| Formula | Symmetry | System | Method | Remark | Result |
|---|---|---|---|---|---|
| BN | F-43m | vacancy of N, charge 0, spin 1/2, about D2d symmetry, nucleus: B with 4 N at 1.56 Å, 2.48 Å from the atom with the most spin, mean of 4 alike | r²SCAN on HSE06 geometries | in a test radical the isotropic part was over 25% off the all-electron value | isotropic ¹¹B hyperfine coupling a 8.38 MHz; axial ¹¹B hyperfine coupling b (A∥ = a + 2b) 0.87 MHz |
| 4H-SiC | P63mc | F_i–B_C complex, 4H polytype, charge +1, spin 1/2, on the quasi-cubic site of C, about Cs symmetry, nucleus: B with 1 F at 1.43 Å and 3 Si at 1.92 to 2.08 Å, part of the defect and with the most spin | PBEsol on HSE06 geometries | - | isotropic ¹¹B hyperfine coupling a 13.9 MHz; axial ¹¹B hyperfine coupling b (A∥ = a + 2b) 23.6 MHz; quadrupole coupling eQVzz/h of ¹¹B -3.20 MHz; net spin on the atom (in its Voronoi cell) 0.310 electrons |
| alpha-quartz SiO2 | P3221 | Cu_i–B_Si complex, charge +1, spin 1/2, about C1 symmetry, nucleus: B with 4 O at 1.39 to 1.59 Å and 1 Cu at 2.53 Å, part of the defect, 2.53 Å from the atom with the most spin | DD-PBE0 on HSE06 geometries | - | isotropic ¹¹B hyperfine coupling a -2.00 MHz; axial ¹¹B hyperfine coupling b (A∥ = a + 2b) 1.40 MHz; quadrupole coupling eQVzz/h of ¹¹B -1.75 MHz; net spin on the atom (in its Voronoi cell) -0.002 electrons |
| sinoite (Si2N2O) | - | V_O–B_Si complex, charge 0, spin 1/2, about C1 symmetry, nucleus: B with 3 N at 1.47 to 1.48 Å, part of the defect, 3.75 Å from the atom with the most spin | r²SCAN on HSE06 geometries | in a test radical the isotropic part was over 25% off the all-electron value | isotropic ¹¹B hyperfine coupling a -0.17 MHz; axial ¹¹B hyperfine coupling b (A∥ = a + 2b) 0.63 MHz |
| β-Si3N4 | - | V_N–B_Si complex, charge +1, spin 1/2, on the N site with 3 Si at a mean 1.73 Å, about Cs symmetry, nucleus: B with 3 N at 1.47 to 1.50 Å, part of the defect, 3.67 Å from the atom with the most spin | PBEsol on HSE06 geometries | this charge is never the stable one | isotropic ¹¹B hyperfine coupling a -0.07 MHz; axial ¹¹B hyperfine coupling b (A∥ = a + 2b) 0.62 MHz; quadrupole coupling eQVzz/h of ¹¹B 3.09 MHz; net spin on the atom (in its Voronoi cell) 0.017 electrons |
| Si | - | V_Si–B_Si complex, charge -1, spin 1, about C3v symmetry, nucleus: B with 3 Si at 2.04 Å, part of the defect, 4.16 Å from the atom with the most spin | HSE | in a test radical the isotropic part was over 25% off the all-electron value | isotropic ¹¹B hyperfine coupling a -0.72 MHz; axial ¹¹B hyperfine coupling b (A∥ = a + 2b) -0.31 MHz |
| cubic diamond (C) | - | V_C–B_C complex, charge 0, spin 1/2, about Cs symmetry, nucleus: B with 3 C at 1.55 Å, part of the defect, 2.69 Å from the atom with the most spin | r²SCAN on HSE06 geometries | may be spin-contaminated; in a test radical the isotropic part was over 25% off the all-electron value | isotropic ¹¹B hyperfine coupling a -5.44 MHz; axial ¹¹B hyperfine coupling b (A∥ = a + 2b) -1.17 MHz |